Within RPBE on r2SCAN+rVV10 geometries, one Cd atom on free-standing monolayer 1T-SnS2 with two S vacancies, one in each face and as close as they can be (remark: not checked against measurements) is found to have an out-of-plane migration barrier through the layer from the landing site of 0.69 eV.

Within HSE06+rVV10 on r2SCAN+rVV10 geometries, one Cs atom on a free-standing trigonal-prismatic (1H) MoSe2 monolayer with two adjacent Se top-bottom pairs missing (remark: not checked against measurements) is found to have an out-of-plane migration barrier through the layer from the landing site of 2.24 eV.

Within RPBE on r2SCAN+rVV10 geometries, one Hf atom on free-standing monolayer 1T-HfSe2 with two Se vacancies, one in each face and as close as they can be (remark: not checked against measurements; the empty opening is metastable) is found to have an out-of-plane migration barrier through the layer from the landing site of 1.33 eV.

one N atom on free-standing monolayer h-BN with a four-atom hole (one N and its three neighbours) whose 6 rim atoms are replaced by O was studied in HSE06-D3(BJ) on r2SCAN+rVV10 geometries (remark: r2SCAN+rVV10 missed the one such barrier measured; the atom probably desorbs more easily than it passes; changing places with one of the sheet's atoms may be far easier; partly strain, at r2SCAN+rVV10's lattice constant), where its sheet-crossing barrier Eb referenced to the landing site equals 0.55 eV.

one cadmium atom on an unsupported GaSe monolayer with one selenium vacancy on the upper side was studied in RPBE on r2SCAN+rVV10 geometries (remark: not checked against measurements), where its top-to-bottom penetration barrier (Eb) from the as-landed adsorbed state equals 1.65 eV and its permeation barrier through the sheet from the lower side, relative to the adsorption site where the atom lands equals 1.61 eV.

Within r2SCAN+rVV10, one S atom on free-standing monolayer 1H-WS2 with one S vacancy in the upper face (remark: r2SCAN+rVV10 missed the one such barrier measured; bonds of the sheet break open; the guest pulls one of the sheet's atoms from its place; the atom probably desorbs more easily than it passes; changing places with one of the sheet's atoms may be far easier) is found to have a barrier for passage through the layer for an atom arriving from above, measured from where it lands of 7.36 eV and a permeation barrier from below, referenced to the landing site of 3.16 eV.

one Ca atom on free-standing monolayer 1H-WS2 with two neighbouring S vacancies in the upper face was studied in HSE06+rVV10 on r2SCAN+rVV10 geometries (remark: not checked against measurements), where its top-to-bottom penetration barrier (Eb) from the as-landed adsorbed state equals 7.21 eV and its permeation barrier through the sheet from the lower side, relative to the adsorption site where the atom lands equals 7.49 eV.

Ca adatom on freestanding h-BN (monolayer) with a four-atom pore, made by removing one N and its three neighbours, with each of the 6 rim atoms capped by a single H was studied in HSE06+rVV10 on r2SCAN+rVV10 geometries (remark: not checked against measurements), where its out-of-plane migration barrier through the layer from the landing site equals 1.48 eV.

one S atom on suspended graphene containing a double vacancy with its 4 rim C atoms replaced by N was studied in r2SCAN+rVV10 (remark: r2SCAN+rVV10 missed the one such barrier measured; the atom falls into the opening, which then holds it; a hop in from further out wasn't calculated; leaving the opening costs more), where its sheet-crossing barrier Eb referenced to the landing site equals 0.00 eV.

Within rev-vdW-DF2 on r2SCAN+rVV10 geometries, single Cd atom on freestanding pristine monolayer TiS2 in the 1T phase (remark: not checked against measurements) is found to have an out-of-plane migration barrier through the layer from the landing site of 3.13 eV.

Within HSE06+rVV10 on r2SCAN+rVV10 geometries, lone Na adatom on a suspended 1H-MoS2 sheet, one layer thick, strained 6% in biaxial tension, with two nearest S vacancies on opposite surfaces (remark: not checked against measurements; the highest hop lies on one face, not in the crossing) is found to have an out-of-plane migration barrier through the layer from the landing site of 0.33 eV.

one Nb atom on free-standing monolayer 1T-PtSe2 with one Pt vacancy was studied in r2SCAN+rVV10 (remark: not checked against measurements; may not be converged; a trap on the path costs more to leave; from below, a trap on the path costs more to leave), where its top-to-bottom penetration barrier (Eb) from the as-landed adsorbed state equals 0.38 eV and its permeation barrier through the sheet from the lower side, relative to the adsorption site where the atom lands equals 4.09 eV.